Crystal; Case; Method; Remark; Quadrupole coupling C_Q of ¹⁷O [MHz]; Field-gradient asymmetry η
amorphous In-Ga-Zn oxide (In:Ga:Zn = 1:1:2); O atom (bonded to 1 Ga and 2 Zn at 1.84 to 1.94 Å) (the lower in coupling of 2 such), defect-free, quenched sample 6; r²SCAN; "such values missed their lab check; a learned potential made the glass; the sign means little, as η is near 1"; 4.58; 0.91
a-InGaZnO4 obtained at a quenching rate of 3 K ps⁻¹; "O atom (bonded to 1 In, 1 Ga and 1 Zn; 2.49 Å from the defect) at an O vacancy holding two H (charge +2; as one H on metal and a hydroxyl; the missing O was bonded to 2 In and 1 Zn; nearest metals In at 2.1 Å, Zn at 2.1 Å, In at 2.2 Å, Ga at 2.9 Å and Zn at 3.4 Å)"; r²SCAN; "such values missed their lab check; a learned potential made the glass"; 5.01; 0.23